Simulation summary

PBE gives Li2MgCd (Fm-3m) (remark: without LO-TO splitting) a maximum zone-center phonon frequency (no LO-TO splitting) of 320 cm⁻¹.

MACE-MPA-0 (machine-learned potential) gives NbMo7N8 (P3m1) (remark: without LO-TO splitting) a maximum zone-center phonon frequency (no LO-TO splitting) of 636 cm⁻¹.